Simulation summary

tetragonal GeO4Pb in I41/a | r2SCAN+rVV10 | bulk modulus 165 GPa
trigonal ordered Ge0.05Si0.95C in P3m1 | r2SCAN+rVV10 | modulus of rigidity 199 GPa | Young's modulus 463 GPa